First-principles data

* NiAg2Al (space group F-43m): PET-OMat-S (machine-learned potential) cell volume per atom 15.1 Å3/atom